DFT results

Within r2SCAN, BaYS₂F [P4/mmm, #123] is found to have a mass density of 4.141 g/cm³, a mean nearest-neighbour distance of 2.626 Å, a lattice constant a of 5.344 Å, a c of 4.343 Å and a mean distance between the sulfur site and the 2 closest atoms of 2.672 Å.